First-principles data

α-cristobalite SiO2(101) with 4.9 single silanols per nm², band of the torsion of NH2 bonded to Hf (mixed with the bend of OH bonded to Hf and Si; one mode per cell) at the reacting site after the step O-HfBr3* + NH3 → O-HfBr2(NH2)* + HBr (earlier: HfBr4 binds at O-H and loses Br as HBr), 1.6 nm² cell
functional: PBEsol
remark: not checked against measurements; another conformer than in r2SCAN+rVV10; the product may have lower forms; less sure, as it couples to atoms that were held
IR band intensity per simulation cell (electric field along the surface normal): 5.3 km/mol